## antipolar o-ZrO₂ (010) film (Pbca, freestanding, 4 cation layers thick), indexing cell: 10.1 × 5.3 × 5.1 Å, adsorbates: none
r²SCAN+rVV10 results
remark: not checked against measurements
effective coordination number in cation layer 1 (counted from the surface, mean of both faces): 5.2
effective coordination number in cation layer 2 (counted from the surface, mean of both faces): 6.7

## unsupported 4-cation-layer (011) slab cleaved from ferroelectric o-HfO₂ (Pca21), polar along c, each face carrying 3 H₂O per 37 Å² cell, with 1 H⁺ fewer on the positive face and 1 more on the negative face
r²SCAN+rVV10 results
remark: not checked against measurements
effective coordination number in cation layer 1 (counted from the polarization's positive face): 6.4
effective coordination number in cation layer 2 (counted from the polarization's positive face): 6.9
effective coordination number in cation layer 3 (counted from the polarization's positive face): 6.7
effective coordination number in cation layer 4 (counted from the polarization's positive face): 6.3

## antipolar o-Hf₀.₅Zr₀.₅O₂ (100) film (Pbca, freestanding, 6 cation layers thick), indices based on a 10.0 × 5.2 × 5.1 Å unit cell, layered Hf/Zr ordering, 2 adsorbed H₂O per face, 27 Å² surface cell
r²SCAN+rVV10 results
remark: not checked against measurements
effective coordination number in cation layer 1 (counted from the surface, mean of both faces): 6.8
effective coordination number in cation layer 2 (counted from the surface, mean of both faces): 6.8
effective coordination number in cation layer 3 (counted from the surface, mean of both faces): 6.9